Calculated properties

| Crystal | Space group | Method | Magnetic moment per atom [μB per atom] |
|---|---|---|---|
| orthorhombic Zn₂NBr | No. 33 | r2SCAN | 0.00 |
| monoclinic LiMn₃Fe₂S₆ | No. 5 | r2SCAN | 0.50 |
| orthorhombic RbMn₄AsSe₃ | No. 38 | r2SCAN | 0.00 |
| cubic VO | No. 221 | PBE | 0.00 |
| rhombohedral BaCa(CO₃)₂ | No. 148 | r2SCAN | 0.00 |
| monoclinic LiAu₂TaS₄ | No. 10 | HSE06+D3 | 0.00 |
| hexagonal Ba₂Pt₃ | No. 194 | r²SCAN+rVV10 | 0.00 |
| Hf2Rh2BiAs | P-4m2 | r2SCAN | 0.00 |
| tetragonal LaOF | - | HSE06 | 0.00 |
| rhombohedral RbRuF₆ | No. 148 | r2SCAN | 0.00 |
| cubic MgIn₃ | No. 221 | r2SCAN | 0.00 |
| orthorhombic BaAu₂Se₂ | No. 69 | r2SCAN | 0.00 |
| triclinic TaI₃Br | No. 2 | r²SCAN+rVV10 | 0.00 |
| tetragonal Tl₂MgSiTe₄ | No. 121 | HSEsol | 0.00 |
| trigonal KTaSiO₅ | No. 164 | r2SCAN | 0.00 |
| tetragonal CaBe₂Ge₂ | No. 129 | PBE | 0.00 |